Calculated properties

According to LAK, wurtzite cadmium selenide (+4.5% shear strain between [0001] and [11-20]) has a CBM effective mass of 0.11 m_0. As measured, unstrained CdSe (wurtzite, P63mc) has an electron mass of 0.13 m_e (300 K).

According to DFT (PBEsol), BaCo6As2 [P4/mmm] has a net magnetization of 0.75 μ_B/atom.

At the HSE06+D3 level, C6FI2N3O6 [C2] (at 0.5 GPa) shows a volume of 16.0 Å^3/atom.

At the DFT (PBEsol) level, CaPr2Sc2O7 [I4/mmm] (on the lattice of SrPr2Sc2O7) shows a N(E) within ~0.4 eV of EF of 0.937 states/eV per atom, a spin polarisation near the Fermi level of 99.93 % and a largest single-site spin moment (m_max) of 1.888 μ_B.

At the DFT (LDA) level, Au6Pd2Sn3Sb [Pmm2] (on the lattice of Ni6Pd2Sn3Sb) shows a N(E) within ~0.4 eV of EF of 0.349 states/eV per atom.

According to DFT (r2SCAN), ordered Mg0.25Cd0.75S0.5Se0.5 [R-3m] has a volume of 21.0 Å^3/atom.

According to DFT (LDA), B3AlP3As [Pmm2] (remark: doubtful: it includes the strain energy of another functional's geometry) has an E_f of -0.22 eV/atom.

At the HSEsol level, CdSbO2F [P2_1/m] (+2% uniaxial strain along [010], other dimensions held) shows a calculated energy band gap of 2.99 eV.

At the r2SCAN+D3(BJ) level, C16H11ClO [P1] shows an E_f of -0.11 eV/atom.

According to mBEEF, Fe2WCSn [P4/mmm] (+1% biaxial strain in the (001) plane) has a calculated energy band gap of 0.00 eV.

According to GW (G₀W₀@HSE06), LiNCO [Pm] has a calculated energy band gap of 7.44 eV.

According to DFT (r2SCAN), Pb2SnTi3O9 [P4/mmm] has an E_f of -2.51 eV/atom.

According to DFT (r2SCAN), CdZrSi2O7 [C2] (-1.5% uniaxial strain along [100]) has a mh* (harmonic average over directions) of 2.416 m_0, an energy relative to the unstrained structure of 1.793 meV per atom and a uniaxial stress σ (positive in tension) of -2.943 GPa.

At the DFT (PBEsol) level, W3CrO12 [Cm] (+3% biaxial strain in the (001) plane) shows a volume of 14.1 Å^3/atom.

According to PET-OMat-S (machine-learned potential), TaMoW2Co8 [P3m1] has a Voigt–Reuss–Hill shear modulus of 105.9 GPa, a Young's modulus (Voigt–Reuss–Hill average) of 273.9 GPa, an elastic tensor component C11 of 393.2 GPa, an elastic tensor component C12 of 142.7 GPa, an elastic tensor component C13 of 140.0 GPa and an elastic tensor component C33 of 360.4 GPa.

According to revM06, AgLiIn2Te4 [Aem2] has a calculated energy band gap of 2.25 eV.

According to DFT (r2SCAN), Mg3Zr2TaZn3Sn3 [P-1] (P-1 order with 56% unlike pairs) has a crystallographic density Dx of 7.191 g/cm³, a mean distance to the closest neighbouring atom of 2.930 Å, a length of lattice vector a of 6.049 Å, a b-axis length of 9.334 Å and a unit-cell edge length c of 9.527 Å.

At the PET-MAD-S 1.6 (machine-learned potential) level, ordered CdS0.25Se0.5Te0.25 [R3m] shows an elastic tensor component C44 of 31.27 GPa, a Hill-averaged Poisson ratio of 0.305, a speed of sound (longitudinal, polycrystalline) of 3.854 km s⁻¹, an isotropic aggregate VS of 2.043 km s⁻¹ and a Debye characteristic temperature from elastic data of 237.5 K.

According to DFT (PBEsol), ordered SrSi0.5Ge0.5H6 [R-3m] (+2.4% biaxial strain in the (0001) plane) (remark: doubtful) has a mh* (harmonic average over directions) of 0.566 m_0.

According to hybrid DFT (HSE06), W2Ru5Co [Amm2] has a calculated energy band gap of 0.00 eV.

At the HSE12s level, Sr2CaRuO6 [I4/m] (-2.4% biaxial strain in the (001) plane, other dimensions held) shows a net magnetization of 0.20 μ_B/atom.

At the PET-OMat-S (machine-learned potential) level, PdNi2InSb [P3m1] shows a Voigt–Reuss–Hill shear modulus of 41.87 GPa, a Young's modulus (Voigt–Reuss–Hill average) of 112.4 GPa, an elastic tensor component C11 of 180.7 GPa, an elastic tensor component C12 of 116.6 GPa, an elastic tensor component C13 of 73.23 GPa and an elastic tensor component C33 of 187.9 GPa.

At the DFT (r2SCAN) level, K2O (potassium oxide) [Pnma] shows a Debye characteristic temperature from elastic data of 283.9 K.

At the DFT (r2SCAN) level, Ba3In2Bi4 [C2/m] (+0.5% uniaxial strain along [001]) shows a N(E) within ~0.2 eV of EF of 0.145 states/eV per atom, an energy relative to the unstrained structure of 0.046 meV per atom and a uniaxial stress σ (positive in tension) of 0.144 GPa.

At the PBEsol+D3 level, C21H12OTe2 [P2/c] shows a mh* (harmonic average over directions) of 1.164 m_0.

At the vdW-DF-cx level, Sb2Se2Te [R-3m] (+1% uniaxial strain along [0001]) shows a calculated smallest direct gap of 0.557 eV.

According to DFT (PBEsol), SrPdBr6 [R-3] (-1% uniaxial strain along [1-100]) has a volume of 29.2 Å^3/atom.

At the hybrid DFT (HSE06) level, Fe4Pt3Ni [Pmmm] shows a net magnetization of 1.88 μ_B/atom.

According to hybrid DFT (HSE06), La3Y2LuO9 [P3m1] (-1.5% biaxial strain in the (10-10) plane) has a calculated energy band gap of 4.91 eV.

At the GFN1-xTB (tight binding) level, InN (indium nitride) [P4_2/mnm] shows a bulk modulus B of 67 GPa. As measured, InN (wurtzite, P63mc) has a bulk modulus of 144 GPa (X-ray diffraction).

At the DFT (LDA) level, Zr2Zn3Al3 [Pmmm] shows a N(E) within ~0.2 eV of EF of 0.298 states/eV per atom.

At the PBE0-1/3+SOC level, ordered Cd0.5Hg0.5S0.25Te0.75 [P3m1] (-1% biaxial strain in the (0001) plane) shows a calculated smallest direct gap of 1.011 eV, an energy relative to the unstrained structure of 1.611 meV per atom and an average in-plane normal stress (+ tensile, − compressive) of -0.809 GPa.